crystal; method; remark; intrinsic activation energy of the surface step, from the adsorbed reactant [eV]
*CHOH → *HCO + *H over Ru(0001); rev-vdW-DF2; this method missed its lab check; 0.73